With GGA-PBEsol, we obtain for monoclinic CuSn2Bi in P21/m (using the AgSn2Bi cell parameters) a density of electronic states g(E) within roughly 0.2 eV on either side of the Fermi level of 0.553 states/eV per atom.